Within r2SCAN meta-GGA, CrPd6Te2 (I4mm) is found to have a maximum ρλ over the transport axes of 41.0 ×10⁻¹⁶ Ω m².
Within r2SCAN meta-GGA, ZnIn2Sn (P4/mmm) is found to have a maximum ρλ over the transport axes of 8.00 ×10⁻¹⁶ Ω m².
Within r2SCAN meta-GGA, ordered W0.5Mo0.5B (Pmc21) is found to have a maximum ρλ over the transport axes of 14.8 ×10⁻¹⁶ Ω m².
Ba4SbAs2 (I-42d) was studied in r²SCAN+rVV10, where its maximum ρλ over the transport axes equals 46.4 ×10⁻¹⁶ Ω m².
BaAg2SnGe (P4/nmm) was studied in r2SCAN meta-GGA, where its maximum ρλ over the transport axes equals 23.3 ×10⁻¹⁶ Ω m².
Within r2SCAN meta-GGA, Nb3Ru4Ge (R-3m) is found to have a maximum ρλ over the transport axes of 25.4 ×10⁻¹⁶ Ω m² and a degree of transport spin polarisation of 23 %.
Sc5HfAu6 (Immm) was studied in r2SCAN meta-GGA, where its maximum ρλ over the transport axes equals 17.8 ×10⁻¹⁶ Ω m².
Ca2C2H (C2/c) was studied in r2SCAN meta-GGA, where its maximum ρλ over the transport axes equals 50.7 ×10⁻¹⁶ Ω m².